1. H loss from cyclo[C(CHCH$_{2}$)CHCHCHCH]* to the surface, giving cyclo[C(CHCH)CHCHCHCH]* + H*, on Ru(0001): harmonic transition-state theory on r2SCAN+rVV10//rev-vdW-DF2 (remark: the same calculation in rev-vdW-DF2 missed its lab check on barriers) log10(k$_{1}$/s⁻¹), forward step, T = 200 °C 9.8, log10(k$_{1}$/s⁻¹), forward step, T = 300 °C 10.4, log10(k$_{1}$/s⁻¹), forward step, T = 400 °C 10.8, log10 of the site-normalized backward rate constant in s⁻¹ at unit coverages, 300 °C 7.4